## reaction Al(CH3)2(Cp)* → Al(CH3)(Cp)* + CH3* on Al-terminated γ-TiAl(110)
harmonic transition-state theory on rev-vdW-DF2 results
remark: this method missed its lab check on barriers; the saddle has no imaginary mode on a rigid slab
log10 of the forward rate constant in s⁻¹ (200 °C): 12.4
log10 of the forward rate constant in s⁻¹ (300 °C): 12.5
log10 of the forward rate constant in s⁻¹ (400 °C): 12.5
log10 of the backward rate constant in s⁻¹ (300 °C, per site at unit coverages): 10.5
log10 of the reaction probability per collision from the gas (300 °C): 0.0

## amorphous ternary oxide containing indium and zinc in a mole ratio of 1 to 5, O atom (bonded to 1 In and 3 Zn at 1.98 to 2.22 Å), quenched structure 1, no defects
LAK on r2SCAN geometries results
remark: such values missed their lab check; a learned potential made the glass
quadrupole coupling C_Q of ¹⁷O: 1.84 MHz

## amorphous 1:2:1 indium-gallium-zinc oxide, O atom (bonded to 2 In and 1 Ga at 1.86 to 2.13 Å) (the lower in coupling of 2 such), quenched structure 4, no defects
r2SCAN with semicore states results
remark: such values missed their lab check; a learned potential made the glass
quadrupole coupling C_Q of ¹⁷O: 4.50 MHz

## gaseous Mo(CO)(PF3), name: carbonyl(trifluorophosphine)molybdenum
binary-encounter-Bethe (BEB) theory on Hartree-Fock orbitals with an ωB97M-V threshold results
remark: not checked against measurements; Hartree-Fock's electronic state may differ from DFT's; a ground state's spin is unsure
total electron-impact ionization cross section at 8 eV: 0.0671 Å²
total electron-impact ionization cross section at 10 eV: 0.649 Å²
total electron-impact ionization cross section at 12 eV: 1.54 Å²
total electron-impact ionization cross section at 15 eV: 2.74 Å²
total electron-impact ionization cross section at 20 eV: 4.83 Å²
total electron-impact ionization cross section at 30 eV: 8.70 Å²

## otherwise hydrogen-terminated 4H-SiC(0001) surface with steps one bilayer high, reaction H(g) + F* → HF(g) (abstraction by a radical) at a surface C atom at a step's edge, neighbouring C site occupied by H, cell area 2.62 nm²
transition-state theory on ωB97M-V//r2SCAN+rVV10 results
remark: r2SCAN+rVV10 missed its lab check on barriers; a barrierless path may exist
log10 of the rate of crossing the barrier in s⁻¹ (from the gas at 1 Torr, per free site, 1100 °C): 2.6
log10 of the rate of crossing the barrier in s⁻¹ (from the gas at 1 Torr, per free site, 1350 °C): 3.1
log10 of the rate of crossing the barrier in s⁻¹ (from the gas at 1 Torr, per free site, 1600 °C): 3.5

## O vacancy near the amorphous Al<sub>2</sub>O<sub>3</sub>/amorphous InGa<sub>3</sub>Zn<sub>2</sub>O<sub>8</sub> interface, 2.6 angstroms inside the InGa<sub>3</sub>Zn<sub>2</sub>O<sub>8</sub> (amorphous) from interface 1
TASK results
remark: one site in one model; one charge is only metastable; the glass itself may hold the carrier; includes a wider rearrangement of the stack; a lower structure may be missing; the same calculation in HSE06 missed its lab check
transition level above valence band of amorphous InGa3Zn2O8 (+2/+1): 2.93 eV

## wurtzite Al<sub>0.75</sub>Sc<sub>0.25</sub>N co-doped with Ca on 4.17% of cation sites and O on 4.17% of anion sites, fully relaxed, single Al<sub>34</sub>Sc<sub>12</sub>Ca<sub>2</sub>N<sub>46</sub>O<sub>2</sub> SQS
HSE06 results
remark: the same calculation in r2SCAN+rVV10 missed its lab check
electromechanical coupling kt²: 16.5 %

## near-interface Ga dangling bond with three N back-bonds at Si<sub>3</sub>N<sub>4</sub> on both polar faces of Al<sub>0.25</sub>Ga<sub>0.75</sub>N, 0.6 Å into the Al0.25Ga0.75N from interface 1, the metal face, (0001), of Al0.25Ga0.75N against Si3N4, total charge 0, reaction: Ga-H + H′2 → Ga-H′ + HH′
HSE06 results
remark: one path at one site in one model; the bonds that change differ from those named; not checked against measurements
energy of the initial state relative to the neutral passivated site alone and H2 in the gas: 0.85 eV
energy of the transition state relative to the neutral passivated site alone and H2 in the gas: 1.77 eV
energy of the final state relative to the neutral passivated site alone and H2 in the gas: 0.85 eV

## monoclinic zirconium dioxide [P2<sub>1</sub>/c], defect pair of a H interstitial and a H interstitial, charge 0, C1 symmetry, local vibrational mode: the 3rd highest of 4, a rattling of H2 mixed with its rotation, which is far from harmonic
PBEsol at r2SCAN's lattice results
harmonic wavenumber: 1028 cm-1

## amorphous InGaZnO4, O atom (bonded to 3 Ga; 3.84 Å from the defect) at an O vacancy holding one H (charge +1; as H on metal; the missing O was bonded to 2 Ga and 1 Zn; nearest metals Ga at 1.8 Å, Zn at 2.0 Å, Ga at 2.8 Å, Zn at 3.2 Å and In at 3.3 Å)
r2SCAN results
remark: such values missed their lab check; a learned potential made the glass
quadrupole coupling C_Q of ¹⁷O: 5.86 MHz
field-gradient asymmetry η: 0.22

## dissociation of adsorbed CH<sub>3</sub>NH<sub>2</sub> into adsorbed CH<sub>2</sub>NH<sub>2</sub> and H on the Al/Ni-terminated NiAl(110) surface
harmonic transition-state theory on optB88-vdW//rev-vdW-DF2 results
remark: the same calculation in rev-vdW-DF2 missed its lab check on barriers
log10 of the forward rate constant in s⁻¹ (200 °C): -2.4
log10 of the forward rate constant in s⁻¹ (300 °C): 0.2
log10 of the forward rate constant in s⁻¹ (400 °C): 2.0
log10 of the backward rate constant in s⁻¹ (300 °C, per site at unit coverages): 5.9
log10 of the reaction probability per collision from the gas (300 °C): -7.3

## α-aluminum oxide, Al-site Ce, BTE-RTA, T = 300 K, q = +1, n<sub>def</sub> = 1e20 cm⁻³, carrier-phonon scattering not included
HSE06 (partly with r2SCAN force constants) + T-matrix and Boltzmann transport results
remark: the same calculation in r2SCAN missed its lab check on dopants that give free carriers; the defect's scattering is probably a little low; may not be converged in the phonon mesh
phonon frequency (below which 50% of the heat is carried): 5.2 THz
phonon mean free path (below which 50% of the heat is carried): 29 nm

## HBr adsorption on Ge(100)-2×1 with a single H on each atom of every dimer, associative (non-dissociative) adsorption at 0.78 nm⁻²
HSE06-D3//r2SCAN+rVV10 results
remark: not checked against measurements
adsorption energy (negative if bound): -0.29 eV

## wz-Al<sub>0.67</sub>Sc<sub>0.33</sub>N with a cation-site Y concentration of 8.33%, (0001) film, +2% epitaxial strain, one Al<sub>28</sub>Sc<sub>16</sub>Y<sub>4</sub>N<sub>48</sub> SQS supercell
LDA results
remark: the same calculation in r2SCAN+rVV10 missed its lab check
optical permittivity perpendicular to c: 5.71
optical permittivity along c: 6.05

## ruthenium monosilicide (RuSi) [Pm-3m], sulfur trapped by the ruthenium vacancy, S coordinated by 6 Si and 2 Ru
r2SCAN+rVV10 on rescaled r2SCAN geometries results
remark: not checked against measurements; the small cell strains the interstitial, raising its energy
binding energy of interstitial S to the vacancy (positive if they attract, without zero-point energy): 3.67 eV
binding energy of interstitial S to the vacancy (positive if they attract, with zero-point energy from r2SCAN): 3.70 eV

## CF<sub>3</sub>CHO/Ir(211) adsorption system
detailed balance with unit sticking on r2SCAN+rVV10//rev-vdW-DF2 results
remark: the same calculation in rev-vdW-DF2 missed its lab check on binding energies
log10 of the desorption rate constant in s⁻¹ (200 °C): -5.0
log10 of the desorption rate constant in s⁻¹ (300 °C): -1.0
log10 of the desorption rate constant in s⁻¹ (400 °C): 1.8

## gas-phase dissociation nPrSH⁺ → CH3CH2CH2S + H⁺, parent molecule: 1-propanethiol
ωB97M-V//ωB97X-D3(BJ) results
remark: not checked against measurements
dissociation energy at 0 K: 8.04 eV

## amorphous ternary oxide containing indium and gallium in a mole ratio of 2 to 1, O atom (bonded to 2 In and 1 Ga; 3.44 Å from the defect) at interstitial H (charge +1; as a hydroxyl; nearest metals Ga at 2.4 Å, In at 2.4 Å, Ga at 2.6 Å, Ga at 2.6 Å and In at 2.8 Å)
r2SCAN results
remark: not checked against measurements; a learned potential made the glass; includes a lasting rearrangement of the glass; without the cell's charged background, about 0.2 eV higher per unit of positive charge; with the core hole its sign may differ
initial-state O 1s binding-energy shift (relative to its element's mean in the defect-free film): -0.09 eV
initial-state O 1s binding-energy shift (relative to the same atom without the defect): 0.16 eV

## amorphous In-Ga-Zn oxide (In:Ga:Zn = 3:1:2), O atom (bonded to 2 In and 1 Zn; 3.01 Å from the defect) at an O vacancy holding two H (charge +2; as one H on metal and a hydroxyl; the missing O was bonded to 2 In, 1 Ga and 1 Zn; nearest metals In at 2.0 Å, In at 2.2 Å, Ga at 2.2 Å, Zn at 2.9 Å and Ga at 3.4 Å)
LAK on r2SCAN geometries results
remark: such values missed their lab check; a learned potential made the glass
quadrupole coupling C_Q of ¹⁷O: 4.25 MHz

## monolayer GaSe-type AlS on a polar monolayer of CuInP2S6, √3×√3 on 1×1 cells, rotated by 30°, the polar layer strained to fit, the polar layer's dipole towards GaSe-type AlS, which lies on its side with the Cu
r2SCAN+rVV10 results
remark: not checked against measurements
interlayer binding energy: 16.49 meV/Å²
interlayer spacing between the facing atomic planes: 3.220 Å
electrostatic potential step (vacuum above minus below): 0.581 V
electron transfer from the polar layer to GaSe-type AlS: -1.16 ×10¹² cm⁻²

## adlayer of CH<sub>3</sub>O on the Si termination of C54-structured TiSi<sub>2</sub>(111), 1.36 nm² of surface per periodic cell
RPBE//rev-vdW-DF2 results
remark: not checked against measurements; the surface itself rearranges; may be far too high, as forms that rebuild the surface were set aside
mean formation energy per adsorbate (11.7 per nm², against CH4(g), H2O(g) and H2(g)): 1.32 eV

## Sc(CH<sub>3</sub>)Br<sub>2</sub> adsorbed on Al<sub>3</sub>Sc(111) exposing both Al and Sc atoms
optB88-vdW//rev-vdW-DF2 results
remark: the same calculation in rev-vdW-DF2 missed its lab check
formation energy (against Sc(s), HBr(g), CH4(g) and H2(g)): -5.14 eV

## isolated neutral S–Co atom pair, state: lowest found, energy reference: free atoms
scalar-relativistic CCSD(T) results
remark: not checked against measurements
interaction energy (0.2 Å apart): 8243.0 eV
interaction energy (0.25 Å apart): 5187.8 eV
interaction energy (0.3 Å apart): 3389.4 eV
interaction energy (0.4 Å apart): 1592.4 eV
interaction energy (0.45 Å apart): 1136.7 eV
interaction energy (0.5 Å apart): 836.8 eV

## Sn(NMe2)4 adsorbed on amorphous HfO2 with 6.7 OH per nm², coverage 0.84 per nm², intact
r2SCAN+rVV10 results
remark: one small patch, and a learned potential made the glass; at best metastable, as a reacted form is lower in r2SCAN+rVV10; a bond of the surface opens
deformation energy of the surface: 1.17 eV
deformation energy of the adsorbate: 1.15 eV
interaction energy of the deformed adsorbate and surface: -4.25 eV
nonlocal dispersion term of the adsorption energy: -0.69 eV